Within PET-OMat-S (machine-learned potential), the (100) surface of ScIn2AlN4 [I-4] (4.8 Å film) is found to have a surface energy of 1.88 J/m².
A (110)-oriented slab of Fe-Ir-Al compound Fe4IrAl5 (roughly 8 Å in thickness, outermost Al sites occupied by Ga) was studied in DFT-PBEsol, where its net magnetic moment equals 0.56 μB per atom.
Within N12, a Mn_Co center in Ti-Nb-Ru-Co compound Ti3NbRu3Co [Amm2, #38] (1 out of 4) (remark: doubtful: it includes the strain energy of another functional's geometry) is found to have a substitution energy of -0.37 eV.
A neutral Nb_Ti center (site 2 of 2) in Zr2Ti2NbN5 (zirconium titanium niobium nitride) [R3m, #160] (pure-element reservoirs, 40-atom supercell) was studied in PET-OMat-S (machine-learned potential) (remark: doubtful: the cells may differ in a second way, such as a distortion that only some of them made, so their differences needn't come from the stated change), where its formation energy equals 1.43 eV.
Within DFT-r2SCAN, rubidium tin trichloride [P21/m, #11] (remark: doubtful) is found to have a hole mass (harmonic mean over directions) of 1.138 m_e.
Within DFT (LDA), Cr2Ru4BeSn [P4/mmm] (remark: doubtful) is found to have a net magnetic moment of 0.13 μB per atom.
Within r2SCAN+SOC, a Ti_Ta center in Ta-Ni compound TaNi3 [Pm-3n, #223] (1 out of 8) (remark: doubtful: it includes the strain energy of another functional's geometry) is found to have a substitution energy of -0.08 eV.
Within DFT-PBEsol, a neutral V_La center (site 2 of 2) in LaZnSi (lanthanum zinc silicide) [P63/mmc, #194] (36-atom supercell) is found to have a density of states within about 0.4 eV of the Fermi level of 0.584 states/eV per atom.
Within sX-LDA, the (010) surface of TlGeI3 [Pnma] (4.3 Å film) is found to have a calculated band gap of 3.08 eV.
A (101) slab of Fe-Rh-Ga compound FeRh5Ga4 [P4/mmm, #123] (11.7 Å thick film) was studied in DFT-PBEsol, where its calculated band gap equals 0.00 eV.
Pb8S5SeTe2 [P2/m, #10] was studied in DFT-HSE06, where its calculated widest gap near the Fermi level equals 0.638 eV and its calculated gap between filled and empty levels equals 0.638 eV.
Cu substituting for Ti in NiAs-type TiSe [P63/mmc] (1 in 18) was studied in DFT-PBEsol, where its substitution energy equals 2.49 eV.
A S_O center (site 1 of 4) in BaCaSn2O6 (barium calcium tin oxide) [Pmn21, #31] (1 out of 24) was studied in DFT (LDA) (remark: doubtful: it includes the strain energy of another functional's geometry), where its substitution energy equals 4.28 eV.
Cd2HgSe2Te [Cm, #8] was studied in Stillinger-Weber (force field), where its lowest optical phonon at the zone centre (negative if imaginary) equals 63.21 cm⁻¹.
Within DFT-r2SCAN, a (010) slab of YMoN3 (yttrium molybdenum nitride) [P21/m, #11] (3.6 Å thick film) is found to have a surface energy of 1.10 J/m².
Within HSEsol, a (100)-oriented slab of YPd2Si2 (yttrium palladium silicide) (roughly 8 Å in thickness, outermost Pd sites occupied by Pt) is found to have a calculated band gap of 0.00 eV.
B substituting for C in Hf4SiC2 [P21/m] (1 in 8) was studied in DFT-r2SCAN, where its substitution energy equals 1.03 eV.
Within DFT-PBEsol, Zr4BTe4 [C2/m] (remark: without LO-TO splitting) is found to have a highest zone-center phonon frequency of 560 cm⁻¹.
A Si_Sb center in SnSb3 (tin antimonide) [R-3m, #166] (1 out of 24) was studied in vdW-DF-C09 (remark: doubtful: it includes the strain energy of another functional's geometry), where its substitution energy equals 0.65 eV.
A Li_Cu center in Ti-Ta-Cu compound Ti2TaCu6 [P6/mmm, #191] (dopant: Li, 8.33%) was studied in DFT-HSE06, where its density of states within about 0.4 eV of the Fermi level equals 0.432 states/eV per atom.
Fe3Ni4Ga [I4/mmm] was studied in DFT-r2SCAN, where its net magnetic moment equals 1.34 μB per atom.
A Mo_Ni center in Ni-In compound Ni2In3 [P-3m1, #164] (1 out of 12) was studied in DFT-HSE06, where its density of states within about 0.4 eV of the Fermi level equals 0.321 states/eV per atom.
A (111) slab of Cs2ThI6 (cesium thorium iodide) [Fm-3m, #225] (6.9 Å thick film) was studied in HSE03, where its electron affinity equals 2.46 eV.
A (110)-oriented slab of Rh-Pt-Al compound RhPt2Al3 (roughly 8 Å in thickness, outermost Al sites occupied by Ru) was studied in DFT-PBEsol, where its work function equals 4.98 eV.
Within DFT-r2SCAN, a (100) slab of In3AsSSe2 [Pmn21, #31] (8.2 Å thick film) is found to have an electron affinity of 4.34 eV.
Ni5Au4 [I4/mmm] was studied in PBEsol+DMFT, where its largest lasting moment of a d shell in the paramagnet equals 0.409 μB, its largest instantaneous moment of a d shell equals 1.022 μB and its mass enhancement of the quasiparticles equals 2.729.
A (11-20) slab of CsRhSe2 (cesium rhodium selenide) [P-3m1, #164] (7.7 Å thick film) was studied in HISS, where its ionization potential equals 3.85 eV.
TiSiGe [Fdd2, #43] was studied in PET-MAD-S 1.6 (machine-learned potential), where its energy of mixing from TiSi2 and TiGe2 in the Fddd structure equals 24.07 meV/atom.
Within DFT-r2SCAN, a (10-10) slab of Y-Ni-In-Sn compound Y3NiIn3Sn2 [P-62m, #189] (6.5 Å thick film) (remark: doubtful) is found to have a work function of 3.69 eV.
Within DFT-HSE06, a (100) slab of gallium antimonide [I-4m2, #119] (10.9 Å thick film) is found to have a calculated band gap of 0.00 eV. Experimentally, bulk GaSb (phase not stated) has a band gap of 0.7 eV (300 K, bulk).
the Pd-Zn compound Pd5Zn [P-62m, #189] was studied in DFT-PBEsol, where its lowest optical phonon at the zone centre (negative if imaginary) equals 92.88 cm⁻¹.
A neutral V_Cu center in TlCuSe (thallium copper selenide) [P4/nmm, #129] (24-atom supercell) was studied in r2SCAN+rVV10, where its mean outward shift of the defect site's first shell of neighbours equals -0.016 Å and its largest shift of a host atom equals 0.107 Å.